First-principles data

1. BiClTe/bismuth telluride bilayer: r2SCAN+rVV10 binding energy 12.4 meV/Å², spacing 3.65 Å, interface dipole -0.0192 eV
2. MgI2 on ZrNI: r2SCAN+rVV10 binding energy 11.4 meV/Å², spacing 3.84 Å, interface dipole -0.0249 eV
3. hafnium nitride bromide/Mo$_{x}$W$_{1-x}$Se$_{2}$ (x = 0.5) bilayer: r2SCAN+rVV10 binding energy 15.5 meV/Å², spacing 3.55 Å, interface dipole -0.0784 eV
4. yttrium oxybromide/Mo$_{x}$W$_{1-x}$Te$_{2}$ (x = 0.5) bilayer: r2SCAN+rVV10 binding energy 12.9 meV/Å², spacing 3.74 Å, interface dipole -0.0733 eV
5. carbon monofluoride/WTeS bilayer: r2SCAN+rVV10 binding energy 15.6 meV/Å², spacing 3.00 Å
6. tin monoxide/Bi$_{2}$Te$_{2}$S bilayer: r2SCAN+rVV10 binding energy 12.0 meV/Å², spacing 3.86 Å, interface dipole -0.0763 eV
7. tin diselenide/zirconium disulfide bilayer: r2SCAN+rVV10 binding energy 13.2 meV/Å², spacing 3.41 Å, interface dipole -0.0802 eV
8. CaFI/palladium disulfide bilayer: r2SCAN+rVV10 binding energy 11.5 meV/Å², spacing 3.51 Å, interface dipole -0.0787 eV
9. lanthanum oxychloride/MoTeSe bilayer: r2SCAN+rVV10 binding energy 13.1 meV/Å², spacing 3.40 Å, interface dipole -0.0941 eV
10. PbO on HfS2: r2SCAN+rVV10 (remark: unreliable, as it has next to no gap) binding energy 12.8 meV/Å², spacing 3.47 Å, interface dipole -0.452 eV
11. aluminum oxychloride/germanium monosulfide bilayer: r2SCAN+rVV10 binding energy 12.0 meV/Å², spacing 3.42 Å, interface dipole -0.122 eV
12. molybdenum diselenide/hafnium diselenide bilayer: r2SCAN+rVV10 binding energy 15.5 meV/Å², spacing 3.53 Å, interface dipole -0.0361 eV
13. In2Se3-oct/germanium monohydride bilayer: r2SCAN+rVV10 (remark: unreliable, as it has next to no gap) binding energy 8.62 meV/Å², spacing 2.68 Å, interface dipole 0.515 eV
14. Mo$_{x}$W$_{1-x}$Te$_{2}$ (x = 0.25)/PtSeS bilayer: r2SCAN+rVV10 binding energy 16.1 meV/Å², spacing 3.57 Å, interface dipole -0.229 eV
15. calcium hydroxide/germanium monosulfide bilayer: r2SCAN+rVV10 binding energy 14.9 meV/Å², spacing 2.27 Å, interface dipole -0.289 eV
16. MoSi$_{2}$N$_{4}$/indium monoselenide bilayer: r2SCAN+rVV10 binding energy 15.5 meV/Å², spacing 3.37 Å, interface dipole -0.123 eV
17. PbBi$_{2}$Te$_{4}$/antimonene bilayer: r2SCAN+rVV10 (remark: unreliable, as it has next to no gap) binding energy 13.1 meV/Å², spacing 3.70 Å, interface dipole 0.0656 eV
18. antimonene on HgI2: r2SCAN+rVV10 binding energy 9.58 meV/Å², spacing 3.72 Å, interface dipole -0.103 eV
19. magnesium iodide/tin diselenide bilayer: r2SCAN+rVV10 binding energy 10.3 meV/Å², spacing 3.71 Å, interface dipole -0.0786 eV
20. PtSeS/SnSb$_{2}$Te$_{4}$ bilayer: r2SCAN+rVV10 binding energy 16.0 meV/Å², spacing 3.31 Å, interface dipole 0.420 eV
21. Mo0.75W0.25Se2 on WSeS: r2SCAN+rVV10 binding energy 17.5 meV/Å², spacing 3.47 Å, interface dipole -0.0246 eV
22. calcium iodide/PbBi$_{2}$Te$_{4}$ bilayer: r2SCAN+rVV10 binding energy 9.47 meV/Å², spacing 3.81 Å, interface dipole -0.0920 eV
23. MoSSe/indium monoselenide bilayer: r2SCAN+rVV10 binding energy 14.3 meV/Å², spacing 3.53 Å, interface dipole -0.0177 eV
24. molybdenum ditelluride/Mo$_{x}$W$_{1-x}$Se$_{2}$ (x = 0.5) bilayer: r2SCAN+rVV10 binding energy 17.2 meV/Å², spacing 3.73 Å, interface dipole -0.0364 eV